DFT results

- non-crystalline InGaZnO₄, O atom (bonded to 1 In and 2 Ga; 3.58 Å from the defect) at an O vacancy (charge +2; the missing O was bonded to 1 In, 1 Ga and 2 Zn; nearest metals Ga at 2.0 Å, Zn at 2.1 Å, Zn at 2.2 Å, In at 2.4 Å and Ga at 3.5 Å): LAK on r2SCAN geometries (remark: such values missed their lab check; a learned potential made the glass) ¹⁷O quadrupolar coupling constant C_Q 4.64 MHz